Formula, Symmetry, Case, Method, Remark, Atomic spin population (Voronoi partitioning) [electrons]
monoclinic HfO2, P21/c, "vanadium incorporated on the hafnium sublattice, charge +2, spin 1/2, about C1 symmetry, nucleus: Hf with 7 O at 2.02 to 2.25 Å, 2.2 Å from the atom with the most spin", DD-PBE0 on HSE06 geometries, "a lower, rearranged state exists", -0.007